Relaxed structures from a DFT study of these cases:
- C on Si's site with added H near the interface of HfO2 on Si(001)
- C on Si's site near the interface of HfO2 on Si(001)

They can include metastable forms and reference structures, such as a clean host or a free molecule. Learned potentials proposed many of the starting structures, and made any amorphous part.

A periodic cell (CH4Hf39O90Si103, charge -1, net moment 1 μB), relaxed in r2SCAN:
237
Lattice="10.8885 0 0 0 10.8885 0 -0.3885 -0.5417 31.6355" pbc="T T T"
O 1.324 9.339 0.173
O 1.183 4.148 0.298
Si 7.628 8.391 0.406
Si 0.155 10.471 0.411
Si 5.363 10.728 0.454
Si 2.397 3.073 0.57
Si 5.824 4.971 0.736
Si 10.856 5.188 0.666
Si 2.386 8.216 0.722
Si 7.434 3.172 0.772
Si 1.222 1.31 1.702
Si 9.32 9.479 1.724
Si 6.523 1.341 1.897
Si 6.682 6.796 1.916
Si 3.922 9.509 1.904
Si 9.293 4.03 1.954
Si 3.97 4.104 1.959
Si 1.125 6.745 2.001
Si 2.538 0.014 3.211
Si 8.005 -0.021 3.156
Si 10.714 2.602 3.178
Si 10.617 8.151 3.245
Si 5.203 2.663 3.341
Si 2.575 5.438 3.309
Si 8.035 5.473 3.329
Si 5.27 8.125 3.259
Si 9.345 1.306 4.589
Si 1.178 4.01 4.575
Si 6.621 4.072 4.633
Si 1.147 9.524 4.571
Si 6.651 9.511 4.573
Si 3.851 1.31 4.683
Si 3.901 6.805 4.664
Si 9.364 6.802 4.702
Si 5.272 -0.053 5.976
Si 10.685 -0.034 5.98
Si 2.498 2.688 6.017
Si 8 2.69 5.968
Si 5.257 5.426 6.015
Si 10.743 5.392 5.979
Si 2.511 8.165 5.974
Si 7.968 8.166 6.001
Si 6.622 1.329 7.339
Si 9.368 4.048 7.347
Si 1.131 1.329 7.374
Si 3.886 4.051 7.366
Si 1.19 6.768 7.358
Si 6.617 6.809 7.372
Si 3.897 9.484 7.352
Si 9.332 9.506 7.371
Si 2.529 -0.034 8.685
Si 7.965 -0.023 8.733
Si 5.258 2.683 8.714
Si 2.543 5.412 8.744
Si 8.004 5.431 8.679
Si 10.694 8.126 8.708
Si 10.689 2.697 8.768
Si 5.239 8.135 8.761
Si 6.641 4.083 10.032
Si 1.185 9.488 10.049
Si 3.867 1.314 10.068
Si 9.288 1.348 10.122
Si 1.205 4.044 10.136
Si 3.913 6.729 10.137
Si 9.347 6.763 10.086
Si 6.585 9.537 10.124
Si 10.719 -0.021 11.39
Si 2.533 8.129 11.424
Si 7.937 8.104 11.418
Si 5.211 0.031 11.496
Si 2.593 2.676 11.502
Si 7.911 2.74 11.465
Si 5.281 5.324 11.484
Si 10.719 5.416 11.465
Si 9.314 9.517 12.667
Si 1.172 1.318 12.816
Si 9.333 4.062 12.82
Si 1.26 6.729 12.808
Si 6.604 6.724 12.832
Si 3.858 9.484 12.821
Si 6.369 1.603 12.878
Si 4.099 3.845 12.956
Si 7.898 0.124 13.803
Si 10.677 8.137 13.982
C 5.23 2.693 14.097
Si 2.711 5.329 14.124
Si 2.576 0.028 14.2
Si -0.151 2.726 14.179
Si 7.91 5.314 14.219
Si 5.197 8.076 14.166
Si 6.667 9.606 15.143
Si 9.211 1.322 15.307
Si 4.139 1.522 15.341
Si 6.335 3.806 15.366
Si 9.417 6.731 15.425
Si 1.132 9.448 15.439
Si 1.287 4.091 15.526
Si 3.909 6.701 15.669
Si 8.097 8.35 16.405
Si 10.309 10.6 16.528
Si 1.962 7.622 16.647
Si 5.537 0.047 16.672
Si 7.585 2.301 16.685
Si 0.319 5.879 16.696
Si 2.919 2.952 16.816
Si 5.102 5.113 17.055
O 9.176 9.473 17.19
O 6.951 7.683 17.317
O 6.645 1.088 17.357
O 3.961 3.998 17.655
H 8.181 3.076 17.81
O 4.888 9.985 17.876
O 10.567 0.423 18.004
O 2.349 2.154 18.136
H 2.133 8.034 18.059
O -0.002 5.428 18.223
O 5.816 5.644 18.443
Hf 5.964 8.017 19.005
Hf 9.225 10.225 19.276
Hf 0.991 1.383 19.398
O 7.701 8.991 19.4
O 3.904 7.886 19.541
O 1.653 10.278 19.524
Hf 3.663 10.013 19.639
O 10.586 2.837 19.753
O 8.594 6.154 19.838
O 8.09 0.897 19.856
O 4.31 1.069 19.94
Hf 10.129 4.855 19.94
O 5.972 2.993 20.018
Hf 3.938 3.177 20.146
O 10.097 8.739 20.297
O 2.468 4.558 20.449
Hf 6.826 4.946 20.365
O 8.502 3.771 20.604
O 5.476 9.726 20.562
Hf 6.247 0.901 20.735
O 6.507 7.104 20.678
O 10.485 0.375 20.759
O 2.081 1.981 21.017
O 4.809 5.06 20.991
Hf 3.332 6.619 21.098
Hf 8.37 7.831 21.136
Hf 9.214 2.012 21.337
O 0.345 5.277 21.532
Hf 0.855 9.583 21.452
O 1.517 7.646 21.56
O 2.946 10.075 21.603
O 7.589 9.912 21.881
O 7.32 1.94 22.15
O 4.032 2.898 22.204
Hf 1.667 3.803 22.248
O 4.427 7.666 22.288
O 6.893 4.969 22.442
O 9.139 6.357 22.41
O -0.227 2.82 22.535
O 5.247 0.481 22.613
Hf 3.204 0.879 22.689
Hf 5.681 9.128 22.726
O 10.181 8.741 22.848
O 3.041 5.436 22.906
Hf 0.162 6.767 22.983
O 1.068 -0.252 23.248
Hf 5.026 4.529 23.174
O 7.393 7.96 23.21
O 9.212 0.765 23.395
O 2.036 2.252 23.648
Hf 8.61 9.75 23.692
O 0.867 5.041 24.046
Hf 7.824 6.008 23.988
Hf 0.207 1.478 24.065
Hf 6.796 1.494 24.059
O 6.018 3.258 24.342
O 1.647 7.725 24.332
O 6.65 10.363 24.427
O 3.313 -0.249 24.455
O 5.716 5.988 24.496
O 4.962 8.584 24.733
O 9.938 6.655 24.828
Hf 2.624 5.978 24.927
O 3.663 4.222 25.079
O 8.54 4.423 25.198
Hf 1.665 9.584 25.231
O 0.246 2.858 25.525
O 5.124 1.361 25.571
O 8.848 9.615 25.687
O 0.737 0.406 25.78
O 7.987 1.515 25.754
Hf 10.511 4.804 25.752
O 7.646 7.047 25.819
Hf 4.8 10.286 25.857
Hf 5.671 7.255 26.082
Hf 4.358 2.987 26.417
O 1.41 5.648 26.53
O 3.658 6.821 26.481
Hf 9.412 7.774 26.55
O 0.347 8.716 26.707
Hf 7.788 3.288 26.832
O 3.065 9.492 26.756
O 5.924 4.176 26.89
O 6.225 9.199 27.034
Hf 8.006 -0.135 27.295
Hf 0.472 1.825 27.347
O 9.768 3.381 27.344
O 2.494 2.69 27.353
O 9.891 5.993 27.501
O 4.498 0.333 27.924
O 9.82 0.488 27.854
O 7.104 1.702 28.015
Hf 2.319 6.65 28.099
O 6.11 6.73 28.108
O 8.898 8.892 28.204
O 1.433 0.215 28.542
O 7.82 4.328 28.732
O 3.664 5.282 28.683
Hf -0.072 9.716 28.686
O 4.725 2.947 28.775
Hf 3.125 9.925 28.764
Hf 5.845 4.883 28.882
Hf 10.073 4.622 29.016
O 1.646 8.452 28.973
O 0.514 2.968 29.091
O 6.942 -0.448 29.175
Hf 2.487 3.614 29.172
O 1.188 5.359 29.175
Hf 6.374 8.477 29.175
Hf 5.637 1.161 29.276
O 4.397 8.473 29.259
O 7.479 7.369 30.511
O 10.217 10.223 30.519
O 4.462 0.003 30.671
O 2.76 2.438 30.763
O 5.372 4.85 30.806
H 7.245 2.276 30.927
O 9.773 5.104 30.917
H 2.649 6.987 31.205
O 6.092 9.038 31.609

A periodic cell (CH4Hf39O90Si103), relaxed in r2SCAN:
237
Lattice="10.8885 0 0 0 10.8885 0 -0.3885 -0.5417 31.6355" pbc="T T T"
O 1.32 9.28 0.162
O 1.202 4.095 0.277
Si 7.638 8.337 0.369
Si 0.168 10.427 0.405
Si 5.365 10.679 0.424
Si 2.421 3.023 0.528
Si 7.45 3.122 0.741
Si 5.835 4.918 0.724
Si -0.009 5.136 0.656
Si 2.395 8.161 0.685
Si 1.252 1.256 1.674
Si 9.332 9.416 1.692
Si 6.543 1.28 1.855
Si 3.989 4.035 1.936
Si 9.314 3.966 1.924
Si 6.707 6.739 1.889
Si 3.937 9.445 1.869
Si 1.154 6.684 1.979
Si 10.736 2.537 3.143
Si 8.017 10.799 3.115
Si 2.558 -0.05 3.176
Si 5.286 8.06 3.222
Si 10.634 8.086 3.208
Si 5.225 2.587 3.306
Si 2.596 5.369 3.28
Si 8.059 5.409 3.296
Si 9.365 1.232 4.539
Si 1.2 3.939 4.539
Si 6.671 9.44 4.532
Si 1.168 9.454 4.528
Si 3.875 1.233 4.647
Si 6.648 3.994 4.588
Si 3.927 6.732 4.625
Si 9.393 6.731 4.666
Si 8.029 2.612 5.921
Si 10.77 5.318 5.942
Si 2.531 8.088 5.927
Si 5.294 10.754 5.936
Si 10.702 10.781 5.928
Si 2.52 2.612 5.974
Si 5.278 5.339 5.963
Si 7.988 8.089 5.956
Si 1.15 1.248 7.318
Si 6.641 1.256 7.285
Si 3.908 3.972 7.321
Si 9.408 3.957 7.301
Si 1.22 6.69 7.316
Si 6.65 6.701 7.309
Si 3.926 9.39 7.305
Si 9.353 9.434 7.317
Si 2.55 -0.117 8.617
Si 8.03 5.32 8.625
Si 10.713 8.048 8.65
Si 7.983 -0.095 8.672
Si 5.279 2.604 8.667
Si 10.736 2.618 8.733
Si 2.569 5.328 8.708
Si 5.265 8.004 8.693
Si 3.875 1.235 10
Si 6.668 3.986 9.999
Si 9.378 6.658 10.008
Si 1.213 9.408 9.981
Si 6.612 9.41 10.016
Si 9.302 1.285 10.058
Si 1.259 3.96 10.124
Si 3.956 6.613 10.111
Si 5.192 -0.139 11.349
Si 10.741 -0.08 11.296
Si 7.957 7.987 11.321
Si 7.925 2.648 11.447
Si 10.735 5.332 11.427
Si 2.558 8.029 11.355
Si 2.678 2.596 11.513
Si 5.335 5.199 11.499
Si 9.402 9.355 12.521
Si 1.144 1.281 12.735
Si 6.407 1.312 12.719
Si 9.324 4.029 12.809
Si 1.334 6.612 12.753
Si 6.617 6.682 12.793
Si 3.838 9.403 12.753
Si 4.286 3.645 13.044
Si 7.971 -0.113 13.686
Si -0.09 8.117 13.937
Si 2.499 -0.044 14.088
C 5.394 2.244 14.125
Si -0.166 2.684 14.138
Si 2.786 5.206 14.14
Si 5.19 8.028 14.109
Si 8.045 5.463 14.214
Si 9 1.385 15.118
Si 6.64 9.538 15.116
Si 3.997 1.355 15.248
Si 9.502 6.859 15.393
Si 1.049 9.54 15.419
Si 1.269 4.063 15.53
Si 6.803 2.354 15.602
Si 3.869 6.731 15.625
Si 7.061 4.551 16.172
Si 10.15 -0.129 16.501
Si 8.073 8.369 16.452
Si 5.396 -0.007 16.577
Si 1.932 7.695 16.619
Si 0.328 5.905 16.691
Si 2.965 2.962 16.785
O 6.361 1.336 16.864
H 8.133 4.629 17.218
Si 5.093 5.344 17.189
O 9.097 9.577 17.18
O 6.98 7.661 17.392
O 4.062 4.034 17.489
O 4.949 10.017 17.908
O 10.52 0.538 17.96
H 2.191 8.049 18.033
O 2.41 2.216 18.136
O -0.009 5.495 18.218
O 5.557 5.897 18.662
Hf 5.952 8.074 19.088
Hf 9.217 10.304 19.276
Hf 0.996 1.474 19.385
O 7.712 9.052 19.421
O 1.646 10.368 19.493
O 3.87 7.995 19.587
O 10.581 2.921 19.737
Hf 3.653 10.094 19.661
O 8.057 0.964 19.837
Hf 10.102 4.934 19.945
O 8.558 6.227 19.851
O 4.351 1.137 19.957
O 5.986 3.11 20.035
Hf 3.974 3.235 20.228
O 10.116 8.814 20.269
O 2.502 4.627 20.453
Hf 6.824 5.029 20.482
O 8.504 3.842 20.637
O 5.473 9.783 20.588
O 10.477 0.455 20.733
Hf 6.252 0.923 20.783
O 6.513 7.218 20.797
O 2.081 2.05 21.007
O 4.818 5.125 21.117
Hf 3.322 6.682 21.127
Hf 8.403 7.929 21.174
Hf 9.205 2.076 21.345
Hf 0.843 9.647 21.444
O 0.349 5.34 21.518
O 1.508 7.712 21.57
O 2.924 10.147 21.592
O 7.598 9.974 21.888
O 7.313 1.991 22.176
O 4.044 2.927 22.245
Hf 1.653 3.864 22.249
O 4.387 7.74 22.331
O 9.136 6.401 22.41
O -0.234 2.879 22.53
O 6.912 4.977 22.516
O 5.238 0.506 22.647
Hf 3.192 0.914 22.728
O 10.156 8.79 22.811
Hf 5.697 9.152 22.751
O 3.011 5.49 22.925
Hf 0.156 6.821 22.988
O 1.061 -0.193 23.24
Hf 5.006 4.586 23.238
O 7.426 8.028 23.256
O 9.219 0.823 23.39
O 2.025 2.313 23.644
Hf 8.613 9.815 23.723
O 0.847 5.092 24.049
Hf 7.843 6.066 24.021
Hf 0.2 1.533 24.069
Hf 6.785 1.54 24.091
O 1.624 7.783 24.339
O 5.976 3.291 24.412
O 6.671 10.41 24.441
O 3.299 -0.202 24.478
O 5.73 6.05 24.51
O 4.972 8.637 24.748
O 9.93 6.709 24.834
Hf 2.602 6.042 24.944
O 3.662 4.296 25.085
O 8.544 4.468 25.218
Hf 1.657 9.628 25.26
O 0.253 2.907 25.53
O 5.126 1.381 25.599
O 8.864 9.659 25.706
O 0.719 0.449 25.777
O 7.995 1.559 25.763
Hf 10.515 4.848 25.763
O 7.65 7.088 25.851
Hf 4.786 10.319 25.889
Hf 5.673 7.302 26.103
Hf 4.388 3.045 26.402
O 1.408 5.702 26.546
O 3.657 6.874 26.485
Hf 9.412 7.81 26.574
O 0.348 8.758 26.726
O 3.054 9.533 26.774
Hf 7.804 3.325 26.851
O 5.948 4.228 26.901
O 6.225 9.233 27.052
Hf 8.013 -0.101 27.317
O 2.513 2.732 27.335
Hf 0.484 1.864 27.351
O 9.783 3.419 27.355
O 9.896 6.031 27.514
O 4.503 0.347 27.946
O 9.824 0.534 27.868
O 7.101 1.73 28.024
Hf 2.347 6.697 28.125
O 6.117 6.76 28.112
O 8.898 8.936 28.216
O 1.441 0.253 28.541
O 7.834 4.351 28.747
O 3.687 5.312 28.679
Hf -0.062 9.755 28.684
O 4.739 2.975 28.753
Hf 3.129 9.959 28.803
Hf 5.866 4.916 28.89
Hf 10.102 4.654 29.021
O 1.646 8.492 28.993
O 0.541 3.002 29.089
O 6.939 -0.42 29.195
Hf 2.518 3.639 29.157
O 1.211 5.392 29.184
O 4.375 8.456 29.229
Hf 6.362 8.5 29.183
Hf 5.642 1.191 29.285
O 7.478 7.327 30.471
O 10.23 10.223 30.527
O 4.441 -0.038 30.654
O 2.791 2.415 30.724
O 5.356 4.823 30.806
H 7.265 2.236 30.895
O 9.787 5.092 30.928
H 2.653 6.943 31.161
O 6.094 8.988 31.566

A periodic cell (CH4Hf39O90Si103), relaxed in r2SCAN:
237
Lattice="10.8885 0 0 0 10.8885 0 -0.3885 -0.5417 31.6355" pbc="T T T"
O 1.329 9.337 0.167
O 1.193 4.144 0.29
Si 7.638 8.385 0.396
Si 0.163 10.473 0.403
Si 5.364 10.716 0.436
Si 2.409 3.071 0.555
Si 5.832 4.969 0.727
Si 10.867 5.186 0.656
Si 2.392 8.212 0.706
Si 7.443 3.172 0.756
Si 1.234 1.309 1.688
Si 9.327 9.477 1.71
Si 6.528 1.337 1.871
Si 9.302 4.026 1.938
Si 3.978 4.103 1.945
Si 6.692 6.793 1.905
Si 3.927 9.503 1.889
Si 1.134 6.742 1.987
Si 8.009 -0.022 3.133
Si 2.546 0.012 3.193
Si 10.723 2.599 3.16
Si 5.278 8.122 3.242
Si 10.624 8.149 3.226
Si 5.212 2.658 3.319
Si 2.583 5.436 3.292
Si 8.045 5.469 3.312
Si 1.154 9.522 4.548
Si 9.351 1.304 4.564
Si 1.186 4.009 4.553
Si 6.629 4.068 4.61
Si 3.908 6.803 4.644
Si 6.658 9.511 4.55
Si 3.86 1.308 4.661
Si 9.373 6.8 4.681
Si 8.008 2.688 5.943
Si 2.517 8.163 5.95
Si 5.28 -0.055 5.953
Si 10.691 -0.036 5.953
Si 2.506 2.687 5.991
Si 5.264 5.423 5.99
Si 10.752 5.391 5.955
Si 7.975 8.165 5.975
Si 1.137 1.329 7.342
Si 6.63 1.328 7.313
Si 3.893 4.049 7.339
Si 9.375 4.047 7.318
Si 1.197 6.766 7.333
Si 6.623 6.808 7.342
Si 3.903 9.483 7.323
Si 9.339 9.504 7.343
Si 8.008 5.429 8.649
Si 2.536 -0.032 8.654
Si 7.974 -0.026 8.705
Si 5.265 2.681 8.686
Si 10.697 2.697 8.736
Si 2.55 5.411 8.716
Si 5.244 8.133 8.73
Si 10.7 8.124 8.682
Si 3.874 1.314 10.038
Si 6.648 4.081 10.002
Si 1.193 9.49 10.017
Si 9.301 1.346 10.088
Si 1.21 4.043 10.106
Si 3.92 6.731 10.107
Si 9.35 6.761 10.055
Si 6.592 9.53 10.093
Si 10.731 -0.017 11.365
Si 7.925 2.745 11.434
Si 10.717 5.41 11.436
Si 2.545 8.137 11.395
Si 7.936 8.097 11.394
Si 5.214 0.024 11.468
Si 2.596 2.67 11.476
Si 5.292 5.326 11.457
Si 9.312 9.522 12.629
Si 1.179 1.318 12.798
Si 6.382 1.602 12.834
Si 9.338 4.062 12.801
Si 1.255 6.739 12.762
Si 6.606 6.724 12.817
Si 3.865 9.482 12.802
Si 4.104 3.846 12.917
Si 7.903 0.121 13.827
Si 10.677 8.144 13.995
C 5.244 2.692 14.073
Si 2.704 5.339 14.122
Si 2.585 0.026 14.185
Si -0.146 2.726 14.164
Si 7.915 5.312 14.206
Si 5.2 8.074 14.157
Si 6.672 9.587 15.151
Si 9.232 1.324 15.314
Si 4.147 1.523 15.318
Si 6.349 3.803 15.357
Si 9.415 6.723 15.432
Si 1.15 9.45 15.445
Si 1.286 4.084 15.517
Si 3.912 6.707 15.668
Si 8.098 8.34 16.433
Si 10.323 10.596 16.551
Si 5.535 0.047 16.672
Si 7.597 2.302 16.695
Si 0.324 5.866 16.711
Si 1.968 7.618 16.665
Si 2.916 2.937 16.808
Si 5.103 5.11 17.063
O 9.185 9.467 17.189
O 6.653 1.085 17.34
O 6.934 7.685 17.322
O 3.955 3.991 17.622
H 8.184 3.077 17.824
O 4.866 10.002 17.859
O 10.568 0.421 18.016
O 2.332 2.117 18.093
H 2.128 8.018 18.081
O 0.012 5.419 18.232
O 5.811 5.633 18.447
Hf 5.974 8.009 19.042
Hf 9.237 10.222 19.298
Hf 1.008 1.384 19.416
O 7.725 8.975 19.397
O 3.916 7.883 19.539
O 1.664 10.273 19.521
Hf 3.674 10.017 19.644
O 10.599 2.834 19.753
O 8.605 6.142 19.834
O 8.103 0.897 19.859
O 4.334 1.068 19.935
O 6 2.989 20.023
Hf 10.141 4.848 19.961
Hf 3.971 3.175 20.198
O 10.118 8.732 20.3
Hf 6.85 4.933 20.393
O 2.495 4.555 20.458
O 5.5 9.715 20.544
O 8.525 3.765 20.633
Hf 6.265 0.889 20.746
O 6.528 7.092 20.695
O 10.501 0.371 20.765
O 2.107 1.984 21.018
O 4.833 5.052 21.013
Hf 3.346 6.614 21.111
Hf 8.396 7.828 21.149
Hf 9.229 2.001 21.36
O 0.371 5.276 21.537
Hf 0.874 9.577 21.459
O 1.539 7.642 21.564
O 2.963 10.071 21.601
O 7.615 9.901 21.871
O 7.331 1.928 22.164
O 4.064 2.883 22.228
Hf 1.684 3.805 22.264
O 4.445 7.668 22.29
O 9.161 6.347 22.406
O -0.206 2.82 22.538
O 6.918 4.953 22.46
O 5.259 0.456 22.612
Hf 3.216 0.86 22.711
Hf 5.705 9.12 22.739
O 10.202 8.737 22.847
O 3.06 5.435 22.913
Hf 0.183 6.765 22.992
O 1.095 -0.247 23.245
Hf 5.046 4.53 23.199
O 7.422 7.958 23.213
O 9.239 0.763 23.386
O 2.055 2.251 23.652
Hf 8.632 9.75 23.698
O 0.888 5.038 24.05
Hf 7.853 6.004 23.998
Hf 0.227 1.477 24.073
Hf 6.809 1.49 24.077
O 1.663 7.726 24.334
O 6.028 3.254 24.372
O 6.681 10.357 24.422
O 3.329 -0.258 24.464
O 5.744 5.99 24.499
O 4.988 8.584 24.734
O 9.957 6.654 24.829
Hf 2.642 5.983 24.937
O 3.686 4.229 25.08
O 8.564 4.42 25.202
Hf 1.681 9.577 25.249
O 0.271 2.858 25.529
O 5.142 1.346 25.573
O 8.877 9.615 25.689
O 0.753 0.402 25.782
O 8.013 1.514 25.752
Hf 10.536 4.802 25.758
O 7.671 7.047 25.821
Hf 4.811 10.277 25.872
Hf 5.696 7.254 26.087
Hf 4.389 2.989 26.41
O 1.432 5.655 26.537
O 3.682 6.827 26.481
Hf 9.433 7.772 26.557
O 0.369 8.711 26.716
Hf 7.814 3.287 26.836
O 3.079 9.49 26.767
O 5.951 4.179 26.892
O 6.246 9.195 27.036
Hf 8.03 -0.139 27.299
O 2.523 2.691 27.346
O 9.793 3.38 27.347
Hf 0.497 1.824 27.352
O 9.912 5.991 27.502
O 4.518 0.326 27.926
O 9.841 0.49 27.855
O 7.118 1.696 28.009
Hf 2.351 6.661 28.109
O 6.14 6.727 28.106
O 8.918 8.894 28.204
O 1.454 0.217 28.544
O 7.843 4.321 28.735
O 3.692 5.284 28.677
Hf -0.051 9.718 28.688
O 4.75 2.946 28.772
Hf 3.145 9.928 28.787
Hf 5.872 4.883 28.881
Hf 10.103 4.623 29.016
O 1.663 8.459 28.987
O 0.543 2.971 29.089
O 6.958 -0.451 29.18
Hf 2.518 3.617 29.163
O 1.216 5.364 29.177
O 4.404 8.448 29.241
Hf 6.385 8.474 29.173
Hf 5.658 1.159 29.273
O 7.493 7.361 30.503
O 10.225 10.232 30.516
O 4.452 -0.023 30.65
O 2.782 2.437 30.756
O 5.379 4.854 30.802
H 7.264 2.281 30.912
O 9.784 5.11 30.912
H 2.656 6.985 31.189
O 6.096 9.027 31.596

A periodic cell (CH4Hf39O90Si103), relaxed in HSE06:
237
Lattice="10.8885 0 0 0 10.8885 0 -0.3885 -0.5417 31.6355" pbc="T T T"
O 6.491 9.592 0.002
O 1.331 9.352 0.193
O 1.181 4.145 0.326
Si 7.634 8.406 0.419
Si 0.164 10.484 0.412
Si 5.375 10.74 0.464
Si 2.401 3.081 0.579
Si 5.832 4.977 0.746
Si 10.862 5.194 0.669
Si 2.39 8.23 0.736
Si 7.439 3.186 0.797
Si 1.226 1.32 1.706
Si 9.327 9.493 1.725
Si 6.527 1.352 1.908
Si 6.684 6.808 1.919
Si 3.926 9.525 1.908
Si 9.298 4.045 1.961
Si 3.974 4.113 1.961
Si 1.127 6.753 2.002
Si 2.54 0.027 3.209
Si 8.011 -0.011 3.152
Si 10.717 2.612 3.173
Si 10.617 8.161 3.238
Si 5.204 2.672 3.34
Si 2.578 5.448 3.303
Si 8.037 5.487 3.325
Si 5.271 8.136 3.255
Si 9.346 1.319 4.578
Si 1.18 4.02 4.562
Si 6.621 4.083 4.62
Si 1.147 9.533 4.557
Si 6.653 9.522 4.561
Si 3.851 1.322 4.676
Si 3.901 6.816 4.653
Si 9.364 6.815 4.693
Si 7.999 2.701 5.949
Si 5.272 -0.044 5.958
Si 10.685 -0.025 5.96
Si 2.496 2.701 6
Si 5.256 5.436 5.996
Si 10.744 5.402 5.959
Si 2.507 8.174 5.955
Si 7.966 8.178 5.984
Si 1.127 1.341 7.347
Si 6.62 1.34 7.314
Si 3.884 4.062 7.342
Si 9.366 4.059 7.319
Si 1.187 6.777 7.334
Si 6.613 6.82 7.346
Si 3.894 9.494 7.324
Si 9.33 9.517 7.347
Si 7.999 5.439 8.646
Si 2.526 -0.023 8.651
Si 7.962 -0.014 8.704
Si 5.254 2.691 8.684
Si 10.685 2.707 8.736
Si 2.539 5.422 8.715
Si 5.232 8.144 8.73
Si 10.69 8.134 8.679
Si 3.863 1.322 10.031
Si 6.637 4.091 9.994
Si 9.339 6.771 10.049
Si 1.181 9.5 10.011
Si 9.287 1.357 10.085
Si 1.198 4.053 10.099
Si 3.907 6.741 10.103
Si 6.58 9.542 10.087
Si 10.717 -0.009 11.354
Si 7.911 2.756 11.425
Si 5.28 5.335 11.445
Si 10.705 5.418 11.426
Si 2.53 8.146 11.385
Si 7.922 8.106 11.38
Si 5.2 0.034 11.46
Si 2.583 2.677 11.463
Si 9.296 9.53 12.614
Si 1.242 6.747 12.75
Si 1.166 1.325 12.782
Si 6.365 1.615 12.82
Si 9.325 4.07 12.789
Si 6.594 6.733 12.8
Si 3.851 9.489 12.789
Si 4.092 3.85 12.897
Si 7.885 0.127 13.807
C 5.227 2.703 14.048
Si 10.66 8.15 13.976
Si -0.159 2.732 14.144
Si 2.691 5.343 14.098
Si 5.185 8.078 14.137
Si 2.571 0.035 14.166
Si 7.899 5.321 14.186
Si 6.65 9.598 15.132
Si 9.22 1.327 15.289
Si 4.133 1.541 15.286
Si 6.327 3.81 15.325
Si 9.394 6.734 15.412
Si 1.133 9.454 15.419
Si 1.271 4.094 15.49
Si 3.898 6.706 15.64
Si 8.078 8.355 16.415
Si 10.307 10.599 16.533
Si 5.511 0.069 16.642
Si 1.953 7.617 16.628
Si 7.579 2.309 16.651
Si 0.303 5.871 16.683
Si 2.899 2.946 16.779
Si 5.088 5.112 17.042
O 9.168 9.476 17.171
O 6.638 1.098 17.299
O 6.916 7.717 17.313
O 3.937 3.997 17.59
H 8.163 3.085 17.777
O 4.827 10.048 17.831
O 10.563 0.413 17.998
H 2.132 8.014 18.042
O 2.309 2.115 18.05
O -0.012 5.419 18.201
O 5.801 5.629 18.422
Hf 5.976 8.009 19.047
Hf 9.237 10.219 19.285
Hf 1.009 1.385 19.392
O 7.735 8.961 19.402
O 3.916 7.895 19.53
O 1.665 10.282 19.508
Hf 3.677 10.029 19.631
O 10.598 2.832 19.742
O 8.607 6.136 19.843
O 8.1 0.883 19.861
O 4.331 1.078 19.949
Hf 10.141 4.844 19.94
O 5.997 2.989 20.039
Hf 3.973 3.184 20.212
O 10.117 8.737 20.298
Hf 6.852 4.931 20.4
O 2.502 4.571 20.461
O 5.506 9.722 20.518
O 8.528 3.761 20.617
O 10.504 0.373 20.744
Hf 6.262 0.891 20.749
O 6.531 7.082 20.687
O 2.109 2.004 20.994
O 4.836 5.055 21.016
Hf 3.345 6.62 21.108
Hf 8.397 7.826 21.148
Hf 9.231 1.998 21.345
Hf 0.87 9.578 21.446
O 0.361 5.274 21.525
O 1.535 7.643 21.56
O 2.953 10.08 21.584
O 7.605 9.888 21.877
O 7.34 1.915 22.167
O 4.055 2.89 22.231
Hf 1.676 3.809 22.256
O 4.445 7.678 22.279
O 9.159 6.351 22.412
O -0.207 2.814 22.528
O 6.917 4.948 22.463
O 5.256 0.453 22.606
Hf 3.21 0.859 22.699
Hf 5.706 9.119 22.742
O 10.198 8.736 22.838
O 3.061 5.445 22.909
Hf 0.178 6.765 22.986
O 1.098 -0.249 23.237
Hf 5.043 4.536 23.2
O 7.422 7.954 23.214
O 9.251 0.75 23.382
O 2.048 2.248 23.633
Hf 8.627 9.747 23.694
O 0.887 5.042 24.044
Hf 7.853 6.002 24.002
Hf 0.227 1.475 24.063
Hf 6.797 1.491 24.078
O 1.655 7.724 24.331
O 6.007 3.248 24.371
O 6.678 10.358 24.415
O 3.334 -0.265 24.453
O 5.752 5.987 24.502
O 4.997 8.578 24.735
O 9.954 6.645 24.828
Hf 2.635 5.985 24.93
O 3.686 4.238 25.073
O 8.564 4.416 25.21
Hf 1.681 9.581 25.236
O 0.267 2.852 25.524
O 5.137 1.341 25.578
O 8.869 9.605 25.685
O 0.761 0.405 25.77
O 7.999 1.51 25.752
Hf 10.533 4.796 25.756
O 7.673 7.041 25.825
Hf 4.815 10.272 25.865
Hf 5.7 7.249 26.093
Hf 4.39 2.993 26.398
O 1.433 5.65 26.531
O 3.678 6.822 26.477
Hf 9.439 7.768 26.551
O 0.365 8.721 26.706
Hf 7.82 3.281 26.849
O 3.082 9.492 26.753
O 5.954 4.162 26.904
O 6.24 9.182 27.035
Hf 8.04 -0.143 27.3
Hf 0.506 1.821 27.344
O 2.532 2.687 27.345
O 9.802 3.382 27.346
O 9.921 5.987 27.501
O 9.853 0.484 27.848
O 4.529 0.309 27.93
O 7.14 1.687 28.022
Hf 2.35 6.64 28.102
O 6.131 6.719 28.117
O 8.931 8.894 28.198
O 1.459 0.208 28.538
O 7.845 4.316 28.733
O 3.695 5.268 28.675
Hf -0.047 9.716 28.687
O 4.755 2.931 28.782
Hf 3.145 9.918 28.762
Hf 5.868 4.867 28.892
Hf 10.111 4.617 29.017
O 1.67 8.445 28.964
O 0.551 2.966 29.079
O 6.967 -0.463 29.169
Hf 2.522 3.604 29.169
O 1.225 5.348 29.176
Hf 6.384 8.47 29.175
Hf 5.668 1.145 29.272
O 4.412 8.468 29.262
O 7.482 7.385 30.528
O 10.242 10.231 30.52
O 4.49 0.008 30.678
O 2.765 2.45 30.778
O 5.389 4.838 30.815
O 9.797 5.102 30.914
H 7.265 2.288 30.957
H 2.654 7.005 31.221
